Simulation summary

monoclinic ZrO2, Cd-on-Zr substitution, charge 0, atom: Cd with 6 O at 2.15 to 2.43 Å, part of the defect by HSE06 ΔSCF on r2SCAN geometries (remark: such values missed their lab check, which had only other elements) -> core-level Cd 3d binding-energy shift (relative to Cd on Zr's site at charge -2) 0.62 eV